Calculated properties

r2SCAN meta-GGA predicts that monoclinic KHoW has a per-atom electron population of the occupied K(3p) states of 6.0, a centroid of the occupied K 3p PDOS (E_VBM = 0) of -10.90 eV, a per-atom electron population of the occupied Ho(5d) states of 1.1, a centroid of the occupied Ho 5d PDOS (E_VBM = 0) of -2.67 eV, a per-atom electron population of the occupied W(5d) states of 3.1 and a centroid of the occupied W 5d PDOS (E_VBM = 0) of -3.78 eV.
r2SCAN meta-GGA predicts that FeCuZn (Pbcm) has a V_zz(Fe) of 2.69 ×10²¹ V/m², an EFG asymmetry parameter η at the Fe site of 0.02, a V_zz(Cu) of -0.32 ×10²¹ V/m², an EFG asymmetry parameter η at the Cu site of 0.47, an absolute value of eQV_zz/h at the copper nucleus of 1.69 MHz and a highest-frequency Cu NQR line of 0.878 MHz.
r2SCAN meta-GGA predicts that La₂ZnAl₂ (C2/m) has a per-atom electron population of the occupied La(5d) states of 2.3, a centroid of the occupied La 5d PDOS (E_F = 0) of -1.60 eV, a per-atom electron population of the occupied La(4f) states of 0.1, a centroid of the occupied La 4f PDOS (E_F = 0) of -1.02 eV, a per-atom electron population of the occupied Zn(3d) states of 9.9 and a centroid of the occupied Zn 3d PDOS (E_F = 0) of -7.16 eV.
r2SCAN meta-GGA predicts that CaAu₄ZnIn₂ (R3̄m) has an average QTAIM atomic volume of Ca of 14.0 Å^3, an average QTAIM atomic volume of Au of 24.9 Å^3, an average QTAIM atomic volume of Zn of 12.0 Å^3 and an average QTAIM atomic volume of In of 19.1 Å^3.
r2SCAN meta-GGA gives Ca₈RhIn₂ (C2/m) an elastic stiffness C44 of 16.8 GPa, an elastic stiffness C55 of 11.7 GPa, an elastic stiffness C66 of 18.7 GPa, an elastic stiffness C15 of -1.9 GPa, an elastic stiffness C25 of 4.1 GPa and an elastic stiffness C35 of -4.3 GPa.
r2SCAN meta-GGA gives ordered La₃In₀.₈Al₀.₂ (P4/mmm) (remark: metallic, and in good metals electrons carry most of the heat) a B/G ratio of 1.69, a speed of sound (longitudinal) of 3.16 km s⁻¹, a transverse sound velocity of 1.82 km s⁻¹, an average sound velocity of 2.02 km s⁻¹, a θ_Debye of 189 K and a κ_min of 0.37 W/(m·K).
r2SCAN meta-GGA gives YScIrPd (F-43m) an average volume per atom of 19 Å^3/atom.
r2SCAN+rVV10 predicts that LiAg3HfTe4 (P-43m) has a VB1–VB2 splitting of 0.00 eV.
r2SCAN+U predicts that Sr2CoO4 (Cmce) has a m(Co) of 2.34 μB.
r2SCAN+rVV10 gives C₄H₈AgNO₄S₂ (P2₁/c) an effective mass of holes in the b direction of 1.7 mₑ, a hole effective mass m_h* at 12° from [001] of 15 mₑ and an effective mass of holes at 12° to the bc-plane normal of 26 mₑ.
r2SCAN+rVV10 gives RbSrDyCl₆ (P3̄1c) an E_f of -2.7 eV per atom.
r2SCAN meta-GGA predicts that TaW₂Mo₈ (C2/m) has a real part of the dielectric function at 633 nm of -0.54 and an imaginary permittivity ε″ at 633 nm of 30.
r2SCAN meta-GGA predicts that LaGaOS2 (Pbcm) has a per-atom electron population of the occupied La(5d) states of 1.4, a centroid of the occupied La 5d PDOS (E_VBM = 0) of -3.05 eV, a per-atom electron population of the occupied La(4f) states of 0.2, a centroid of the occupied La 4f PDOS (E_VBM = 0) of -2.13 eV, a per-atom electron population of the occupied Ga(4s) states of 0.7 and a centroid of the occupied Ga 4s PDOS (E_VBM = 0) of -7.51 eV.
r2SCAN+SOC gives KInO (C2/m) a spin splitting ΔE_VB of 0.00 meV, a coefficient α of the SOC-induced valence-band spin splitting of 0.00 eV Å, a conduction-band spin splitting of 0.00 meV and a conduction-band spin-splitting constant α of 0.00 eV Å.
r2SCAN+U gives Y₃Al₃Cr₂O₁₂ (Ia3̄d) a magnetization of 0.31 T.
r2SCAN meta-GGA predicts that ordered SrPt₂Sn₀.₅Si₁.₅ (P4̄m2) has a real part of the dielectric function at 633 nm of -9.6 and an imaginary permittivity ε″ at 633 nm of 15.